Calculated properties

DFT-PBE gives Tl2InGaSe4 (space group I-42m) a density of 6.563 g cm⁻³, a mean nearest-neighbour (NN) spacing of 2.722 Å, a lattice parameter a of 8.248 Å, a c lattice constant of 6.764 Å, an average distance from In to its 4 nearest neighbors of 2.645 Å and an average distance from Ga to its 4 nearest neighbors of 2.474 Å.
DFT-PBE predicts that Sn2GeSiO8 (space group C2) has a density of 3.670 g cm⁻³, a mean nearest-neighbour (NN) spacing of 1.748 Å, a lattice parameter a of 7.410 Å, a lattice constant b of 7.382 Å, a c lattice constant of 7.712 Å and a lattice angle β of the conventional cell of 90.25 degrees.
DFT-PBEsol gives CuHf2 (space group C2/m, #12) a density of 12.76 g cm⁻³, a mean nearest-neighbour (NN) spacing of 2.610 Å, a lattice parameter a of 10.43 Å, a lattice constant b of 3.181 Å, a c lattice constant of 7.958 Å and a lattice angle β of the conventional cell of 124.0 degrees.
DFT-PBE predicts that CdMgZn3O5 (space group Cm, #8) has a density of 5.238 g cm⁻³, a mean nearest-neighbour (NN) spacing of 2.014 Å, a lattice parameter a of 11.07 Å, a lattice constant b of 3.327 Å, a c lattice constant of 8.187 Å and a lattice angle β of the conventional cell of 119.7 degrees.
DFT-PBE gives TiMo2IrO8 (space group P2/m) a density of 6.918 g cm⁻³, a mean nearest-neighbour (NN) spacing of 1.986 Å, a lattice parameter a of 4.633 Å, a lattice constant b of 3.126 Å, a c lattice constant of 9.281 Å and a lattice angle β of the conventional cell of 90.50 degrees.
PBE+D3(BJ) gives Bi2Sb2SSe5 (space group Pm, #6) a density of 6.741 g cm⁻³, a mean nearest-neighbour (NN) spacing of 2.811 Å, a lattice parameter a of 7.045 Å, a lattice constant b of 4.054 Å, a c lattice constant of 9.682 Å and a lattice angle β of the conventional cell of 104.2 degrees.
PBE+D3(BJ) predicts that TaNbWSe5S (space group Cm, #8) has a density of 8.053 g cm⁻³, a mean nearest-neighbour (NN) spacing of 2.520 Å, a lattice parameter a of 15.85 Å, a lattice constant b of 3.355 Å, a c lattice constant of 7.325 Å and a lattice angle β of the conventional cell of 110.5 degrees.
DFT-PBEsol predicts that Cd4S3O (space group Pm-3m) has a density of 6.447 g cm⁻³, a mean nearest-neighbour (NN) spacing of 2.625 Å, a lattice parameter a of 5.250 Å, an average distance from O to its 6 nearest neighbors of 2.625 Å and an average distance from S to its 6 nearest neighbors of 2.625 Å.
DFT-PBEsol predicts that Ni2TaCo6Al3 (space group Pmm2, #25) has a density of 8.755 g cm⁻³, a mean nearest-neighbour (NN) spacing of 2.438 Å, a lattice parameter a of 3.420 Å, a lattice constant b of 3.586 Å, a c lattice constant of 11.33 Å and an average distance from Ni to its 12 nearest neighbors of 2.512 Å.
DFT-PBE gives Au4N3BrCl2 (space group C2, #5) a density of 8.134 g cm⁻³, a mean nearest-neighbour (NN) spacing of 2.163 Å, a lattice parameter a of 11.61 Å, a lattice constant b of 5.342 Å, a c lattice constant of 7.961 Å and a lattice angle β of the conventional cell of 125.8 degrees.
DFT-PBE predicts that Ga2B2Sb3P (space group Fmm2) has a density of 5.387 g cm⁻³, a mean nearest-neighbour (NN) spacing of 2.249 Å, a lattice parameter a of 7.732 Å, a lattice constant b of 7.835 Å, a c lattice constant of 11.34 Å and an average distance from P to its 4 nearest neighbors of 2.201 Å.
DFT-PBEsol predicts that MgCd2Zn2HgO6 (space group Cm, #8) has a density of 6.692 g cm⁻³, a mean nearest-neighbour (NN) spacing of 2.042 Å, a lattice parameter a of 12.35 Å, a lattice constant b of 3.378 Å, a c lattice constant of 8.258 Å and a lattice angle β of the conventional cell of 102.9 degrees.
DFT-PBE gives Cs5Sr2Bi2Sb (space group I4mm) a density of 4.402 g cm⁻³, a mean nearest-neighbour (NN) spacing of 3.804 Å, a lattice parameter a of 6.051 Å, a c lattice constant of 28.42 Å, an average distance from Sb to its 4 nearest neighbors of 3.431 Å and an average distance from Bi to its 4 nearest neighbors of 3.806 Å.
DFT-PBEsol gives MnNi2Pd3Ge3 (space group Amm2, #38) a density of 9.531 g cm⁻³, a mean nearest-neighbour (NN) spacing of 2.460 Å, a lattice parameter a of 3.013 Å, a lattice constant b of 11.51 Å, a c lattice constant of 7.128 Å and an average distance from Mn to its 13 nearest neighbors of 2.759 Å.
PBE+D3(BJ) gives HfZrI8 (space group P2) a density of 5.372 g cm⁻³, a mean nearest-neighbour (NN) spacing of 2.770 Å, a lattice parameter a of 7.004 Å, a lattice constant b of 8.347 Å, a c lattice constant of 7.161 Å and a lattice angle β of the conventional cell of 108.4 degrees.
DFT-PBEsol predicts that Li4ZrTiO6 (space group C2, #5) has a density of 3.937 g cm⁻³, a mean nearest-neighbour (NN) spacing of 2.006 Å, a lattice parameter a of 5.224 Å, a lattice constant b of 8.805 Å, a c lattice constant of 5.186 Å and a lattice angle β of the conventional cell of 111.6 degrees.